DFT results

r2SCAN predicts that BaGeO2(OH)2 in Cc, No. 9 has an effective electron mass at 3° to the ab-plane normal of 0.43 m0, an electron effective mass along b of 0.44 m0 and an electron mass 3° off the a-axis of 0.48 m0.

r2SCAN+U predicts that Na6TiCl8 in R-3m, No. 166 has an effective mass of electrons in the (001) plane of 11 m0 and a c-axis electron effective mass of 29 m0.

r2SCAN gives beta-lithium gallium oxide a c-axis electron effective mass of 0.41 m0, an electron m* (∥ a) of 0.42 m0 and an electron effective mass along b of 0.45 m0.

r2SCAN+U predicts that RbMnMo2O8 in C2/m, No. 12 has an electron effective mass along b of 13 m0 and an electron m* (∥ a) of 27 m0.

r2SCAN gives ZrTiO4 in C2/m an electron effective mass along b of 1.9 m0, an electron eff. mass (6° off the (100) normal) of 3.2 m0 and a me* at 6° from c of 18 m0.

r2SCAN+U predicts that Ca5CoO6 in C2/m, No. 12 has an electron m* (∥ a) of 3.5 m0, a conduction-band effective mass normal to the (001) plane of 5.0 m0 and an electron effective mass along b of 9.0 m0.

r2SCAN gives Na2BaMg(PO4)2 in P-3m1 an effective mass of electrons in the (001) plane of 0.49 m0 and a c-axis electron effective mass of 0.48 m0.

r2SCAN gives strontium hafnium oxide in P4/mbm, No. 127 an effective mass of electrons in the (001) plane of 0.67 m0 and a c-axis electron effective mass of 0.37 m0.

r2SCAN gives Na6HfF12 in P-1, No. 2 an electron effective mass at 2° from [011] of 50 m0.

r2SCAN+rVV10 predicts that Ba3SnP4 in Pnma, No. 62 has an electron effective mass along b of 0.32 m0, an electron m* (∥ a) of 0.76 m0 and a c-axis electron effective mass of 3.8 m0.

r2SCAN gives SrGe3S4 in Pm, No. 6 an electron effective mass along b of 0.20 m0, an electron mass 6° off the a-axis of 0.26 m0 and an effective electron mass at 6° to the ab-plane normal of 4.2 m0.

r2SCAN+rVV10 predicts that BaYCuTe2Se in Cmcm has an electron m* (∥ a) of 0.29 m0, an electron effective mass along b of 0.62 m0 and a c-axis electron effective mass of 0.78 m0.

r2SCAN+U predicts that Li3MoO4 in Pmmn, No. 59 has an electron m* (∥ a) of 0.75 m0 and an electron effective mass along b of 2.7 m0.

r2SCAN+U predicts that Ag2CuNiF6 in P21/c has an electron effective mass along b of 5.6 m0 and an electron m* (∥ a) of 10 m0.

r2SCAN+rVV10 gives K4Er3TmTe8 in R-3m, No. 166 an effective mass of electrons in the (001) plane of 0.41 m0 and a c-axis electron effective mass of 0.75 m0.

r2SCAN predicts that V3Ni5Sb5 in C2, No. 5 has an electron effective mass along b of 1.4 m0, a me* at 11° from c of 2.0 m0 and an electron eff. mass (11° off the (100) normal) of 14 m0.